According to DFT-PBE, YSc3Al2N6 (P3m1) has a formation enthalpy of -1.53 eV atom⁻¹.